[GGA-PBE] Ti2GaAl (space group P4/mmm, #123), +2.25% biaxial strain in (001), no Poisson relaxation: D(E) averaged from about 0.2 eV below to about 0.2 eV above E_F = 0.861 states/eV per atom, strain energy = 11.27 meV/atom, mean in-plane stress (negative in compression) = 5.387 GPa
[GGA-PBEsol] PbFe2HfO6 (space group R3, #146): total magnetic moment per atom = 0.00 μB per atom
[LAK] BaAl2HfO6 (space group P4/mmm, #123): calculated band gap = 2.62 eV
[GGA-PBE] In2GaAl3P2N4 (space group P1), +2.4% biaxial strain in the (001) plane: distance from gallium to the furthest atom in its first coordination sphere = 2.316 angstrom, out-of-plane strain normal to (001) = -1.579 %